Calculated properties

Calculations on Ta3OsRu2Fe3Zn3 in Imm2 with PET-OMat-S (machine-learned potential) yield a Hill shear modulus of 78.32 GPa, a VRH-averaged elastic modulus E of 208.1 GPa, a maximum zone-centre phonon frequency ω_max of the modelled cell of 236.8 cm⁻¹, a ΔH_mix relative to TaRuFeZn (F-43m) and TaOsFeZn (F-43m) of -0.736 meV atom⁻¹, a VRH Poisson's ratio of 0.329 and a polycrystalline P-wave velocity of 4.906 km/s.
With PBEsol, we obtain for orthorhombic ordered Si0.5Sn0.5 in Pmma a Hill shear modulus of 32.81 GPa, a VRH-averaged elastic modulus E of 83.27 GPa, a VRH Poisson's ratio of 0.269, a Vickers hardness predicted by an empirical model of 4.954 GPa, a polycrystalline P-wave velocity of 4.768 km/s and a transverse acoustic velocity vT in polycrystalline form of 2.680 km/s.
With PET-OMAD-S (machine-learned potential), we obtain for monoclinic CGe3 in C2/m a Hill shear modulus of 59.99 GPa, a VRH-averaged elastic modulus E of 150.4 GPa, a VRH Poisson's ratio of 0.253, a Vickers hardness predicted by an empirical model of 9.058 GPa, a polycrystalline P-wave velocity of 5.650 km/s and a transverse acoustic velocity vT in polycrystalline form of 3.248 km/s.
With PET-MAD-S 1.6 (machine-learned potential), we obtain for NbGeP in P4/nmm a Hill shear modulus of 69.56 GPa, a VRH-averaged elastic modulus E of 178.5 GPa, a C11 of 228.5 GPa, a C12 of 103.3 GPa, a C13 of 65.81 GPa and a C33 of 307.6 GPa.
With rVV10, we obtain for Zn3Sb6Se2S in Cm (remark: doubtful: it relaxed to a cell whose proportions differ from the given one's by over 8%) a Hill shear modulus of 15.78 GPa, a VRH-averaged elastic modulus E of 40.83 GPa, a maximum zone-centre phonon frequency ω_max of the modelled cell of 285.3 cm⁻¹, a ΔH_mix relative to ZnSb2Se (R3m) and ZnSb2S (R3m) of -1.169 meV atom⁻¹ and a VRH Poisson's ratio of 0.294.
With SevenNet-0 (machine-learned potential), we obtain for monoclinic F2GdO2Y in C2/m a Hill shear modulus of 55.35 GPa, a VRH-averaged elastic modulus E of 143.7 GPa, a maximum zone-centre phonon frequency ω_max of the modelled cell of 522.9 cm⁻¹, a ΔH_mix relative to GdOF (R-3m) and YOF (R-3m) of 1.565 meV atom⁻¹, a VRH Poisson's ratio of 0.298 and a polycrystalline P-wave velocity of 5.521 km/s.
Calculations on HgMg3Se4 in P-43m with PET-OMat-S (machine-learned potential) yield a Hill shear modulus of 14.55 GPa, a VRH-averaged elastic modulus E of 39.27 GPa, a C11 of 54.81 GPa, a C12 of 37.80 GPa, a C44 of 20.85 GPa and a VRH Poisson's ratio of 0.349.
Calculations on cubic Ba2O6SeZn in Fm-3m with PBEsol yield a Hill shear modulus of 57.49 GPa, a VRH-averaged elastic modulus E of 150.5 GPa, a C11 of 166.8 GPa, a C12 of 113.6 GPa, a C44 of 95.75 GPa and a VRH Poisson's ratio of 0.309.
Calculations on tetragonal AsBi2GaIn2 in I-4m2 with PET-MAD-S 1.6 (machine-learned potential) yield a Hill shear modulus of 21.58 GPa, a VRH-averaged elastic modulus E of 55.45 GPa, a C11 of 74.14 GPa, a C12 of 20.49 GPa, a C13 of 33.96 GPa and a C33 of 61.15 GPa.
With PET-OMat-S (machine-learned potential), we obtain for SrAu4In in F-43m a Hill shear modulus of 14.55 GPa, a VRH-averaged elastic modulus E of 41.13 GPa, a C11 of 91.52 GPa, a C12 of 72.43 GPa, a C44 of 19.31 GPa and a VRH Poisson's ratio of 0.413.
With PET-OMAD-S (machine-learned potential), we obtain for trigonal CsCu3SSe in P3m1 a Hill shear modulus of 9.75 GPa, a VRH-averaged elastic modulus E of 24.79 GPa, a C11 of 37.30 GPa, a C12 of 11.32 GPa, a C13 of 13.05 GPa and a C33 of 19.82 GPa.
With MACE-MPA-0 (machine-learned potential), we obtain for tetragonal Cu2MgRh in I4/mmm (remark: doubtful: it relaxed to a cell whose proportions differ from the given one's by over 8%) a Hill shear modulus of 43.52 GPa, a VRH-averaged elastic modulus E of 116.1 GPa, a C11 of 142.7 GPa, a C12 of 101.0 GPa, a C13 of 104.5 GPa and a C33 of 144.9 GPa.
Calculations on BaCaSe2 in P4/mmm with PET-OMAD-S (machine-learned potential) yield a Hill shear modulus of 25.32 GPa, a VRH-averaged elastic modulus E of 63.95 GPa, a maximum zone-centre phonon frequency ω_max of the modelled cell of 165.6 cm⁻¹, a ΔH_mix relative to BaSe (Fm-3m) and CaSe (Fm-3m) of 104.9 meV atom⁻¹, a VRH Poisson's ratio of 0.263 and a polycrystalline P-wave velocity of 4.187 km/s.
Calculations on hexagonal BaPtS in P63/mmc with PET-OMAD-S (machine-learned potential) yield a Hill shear modulus of 37.20 GPa, a VRH-averaged elastic modulus E of 96.61 GPa, a C11 of 153.4 GPa, a C12 of 79.07 GPa, a C13 of 38.43 GPa and a C33 of 118.5 GPa.
Calculations on orthorhombic PtRhW in Imm2 with PET-OMAD-S (machine-learned potential) yield a Hill shear modulus of 135.9 GPa, a VRH-averaged elastic modulus E of 353.7 GPa, a VRH Poisson's ratio of 0.301, a polycrystalline P-wave velocity of 5.104 km/s, a transverse acoustic velocity vT in polycrystalline form of 2.721 km/s and a Debye temperature from elastic wave velocities of 370.9 K.
Calculations on Fe2O5 in C2/m with PET-OMat-S (machine-learned potential) (remark: not the ground state) yield a Hill shear modulus of 28.41 GPa, a VRH-averaged elastic modulus E of 74.48 GPa, a VRH Poisson's ratio of 0.310, a polycrystalline P-wave velocity of 5.239 km/s, a transverse acoustic velocity vT in polycrystalline form of 2.747 km/s and a Debye temperature from elastic wave velocities of 398.7 K.
Calculations on orthorhombic K2PdSe2 in Cmc21 with PBEsol yield a Hill shear modulus of 11.49 GPa, a VRH-averaged elastic modulus E of 30.56 GPa, a VRH Poisson's ratio of 0.330, a polycrystalline P-wave velocity of 3.293 km/s and a transverse acoustic velocity vT in polycrystalline form of 1.659 km/s.
Calculations on zinc-blende MgSe in F-43m (at 0.5 GPa) with r2SCAN yield a Hill shear modulus of 17.80 GPa, a VRH-averaged elastic modulus E of 47.97 GPa, a C11 of 65.66 GPa, a C12 of 45.92 GPa and a C44 of 26.39 GPa.
With PET-MAD-S 1.6 (machine-learned potential), we obtain for monoclinic ordered Al0.5In0.5F2 in C2/c a Hill shear modulus of 20.67 GPa, a VRH-averaged elastic modulus E of 53.78 GPa, a VRH Poisson's ratio of 0.301, a polycrystalline P-wave velocity of 4.000 km/s, a transverse acoustic velocity vT in polycrystalline form of 2.134 km/s and a Debye temperature from elastic wave velocities of 299.7 K.
Calculations on rhombohedral O3SiZn in R3c with rigid-ion Morse (force field) yield a Hill shear modulus of 75.08 GPa, a VRH-averaged elastic modulus E of 199.0 GPa, a C11 of 406.6 GPa, a C12 of 166.8 GPa, a C13 of 73.55 GPa and a C33 of 309.6 GPa.
With PBEsol, we obtain for triclinic BrCa2Cl5Li2 in P1 a Hill shear modulus of 12.30 GPa, a VRH-averaged elastic modulus E of 31.99 GPa, a maximum zone-centre phonon frequency ω_max of the modelled cell of 290.4 cm⁻¹, a ΔH_mix relative to LiCaCl3 (R3c) and LiCaBr3 (R3c) of 3.158 meV atom⁻¹, a VRH Poisson's ratio of 0.300 and a polycrystalline P-wave velocity of 4.156 km/s.
With PBEsol, we obtain for Zn5S4Te in R3m a Hill shear modulus of 31.40 GPa, a VRH-averaged elastic modulus E of 81.96 GPa, a C11 of 115.5 GPa, a C12 of 51.41 GPa and a C13 of 40.75 GPa.
Calculations on Zr2Ti3WC6 in P4/mmm with PET-MAD-S 1.6 (machine-learned potential) yield a Hill shear modulus of 164.6 GPa, a VRH-averaged elastic modulus E of 401.6 GPa, a C11 of 454.2 GPa, a C12 of 177.5 GPa, a C13 of 90.49 GPa and a C33 of 525.4 GPa.
Calculations on tetragonal Cd2HgS3 in I-4m2 with r2SCAN yield a Hill shear modulus of 16.19 GPa, a VRH-averaged elastic modulus E of 44.57 GPa, a C11 of 88.16 GPa, a C12 of 38.43 GPa and a C13 of 54.23 GPa.
With PET-MAD-S 1.6 (machine-learned potential), we obtain for tetragonal LiNaTe in P42/mmc a Hill shear modulus of 11.58 GPa, a VRH-averaged elastic modulus E of 29.88 GPa, a C11 of 42.07 GPa, a C12 of 13.82 GPa, a C13 of 15.48 GPa and a C33 of 40.08 GPa.
With MACE-MPA-0 (machine-learned potential), we obtain for tetragonal Ca2CdNSn in P4/mmm a Hill shear modulus of 28.51 GPa, a VRH-averaged elastic modulus E of 72.83 GPa, a C11 of 84.44 GPa, a C12 of 22.44 GPa, a C13 of 50.00 GPa and a C33 of 88.24 GPa.
Calculations on KNaSr2Br6 in R3 with MACE-MPA-0+D3(BJ) (machine-learned potential) yield a Hill shear modulus of 6.68 GPa, a VRH-averaged elastic modulus E of 17.96 GPa, a C11 of 29.08 GPa, a C12 of 16.60 GPa, a C13 of 14.88 GPa and a C33 of 24.17 GPa.
Calculations on tetragonal BIn3P4 in P-4m2 with GFN1-xTB (tight binding) yield a Hill shear modulus of 25.96 GPa, a VRH-averaged elastic modulus E of 70.40 GPa, a C11 of 112.5 GPa, a C12 of 53.66 GPa, a C13 of 69.73 GPa and a C33 of 129.7 GPa.
With HISS, we obtain for tetragonal Cs2F5Fe in P4/mmm a Hill shear modulus of 13.10 GPa, a VRH-averaged elastic modulus E of 33.19 GPa, a maximum zone-centre phonon frequency ω_max of the modelled cell of 553.5 cm⁻¹, a maximum atom-resolved spin moment of 4.282 Bohr magnetons, a VRH Poisson's ratio of 0.266 and a polycrystalline P-wave velocity of 3.245 km/s.
Calculations on rhombohedral ordered Zn0.6Hg0.4Te in R3m with PET-MAD-S 1.6 (machine-learned potential) yield a Hill shear modulus of 18.54 GPa, a VRH-averaged elastic modulus E of 48.68 GPa, a C11 of 69.76 GPa, a C12 of 29.24 GPa, a C13 of 27.32 GPa and a C33 of 84.00 GPa.
With SevenNet-0 (machine-learned potential), we obtain for orthorhombic CuNb11 in Immm a Hill shear modulus of 12.72 GPa, a VRH-averaged elastic modulus E of 37.20 GPa, a VRH Poisson's ratio of 0.463, a polycrystalline P-wave velocity of 4.682 km/s, a transverse acoustic velocity vT in polycrystalline form of 1.229 km/s and a Debye temperature from elastic wave velocities of 159.8 K.
Calculations on rhombohedral Al4GaPSb4 in R3m with PBEsol yield a Hill shear modulus of 31.36 GPa, a VRH-averaged elastic modulus E of 79.62 GPa, a C11 of 103.9 GPa, a C12 of 35.91 GPa, a C13 of 31.09 GPa and a C33 of 113.8 GPa.